{"formula": "Si2Cl6 on m-HfO2(-111) bearing 2.3 singly coordinated OH, 2.3 bridging OH and 2.3 molecular H2O per nm²", "case": "coverage 0.76 per nm², reacted: split into Si2Cl4 (on O) and 2 × Cl (on Hf), 2 Si-Cl bonds opened", "xc": "r²SCAN+rVV10", "remark": "not checked against measurements; other products may be lower", "reactive adsorption energy from the gas (negative if exothermic) [eV]": -2.70}
{"formula": "glassy In2O3", "case": "In atom (bonded to 6 O; 3.44 Å from the defect) at an O vacancy with one H 2.8 Å away (charge -1; as H on metal; the missing O was bonded to 4 In; the metals nearest to the vacant site are In at 1.8 Å, In at 2.1 Å, In at 2.1 Å, In at 2.6 Å and In at 3.7 Å)", "xc": "LAK on r²SCAN geometries", "remark": "such values missed their lab check, which had only other elements; a learned potential made the glass; it may ionize in a larger cell; metals trap two of the electrons, and in HSE06 such forms are almost never as stable as charge +1", "¹¹⁵In quadrupolar coupling constant C_Q [MHz]": 181}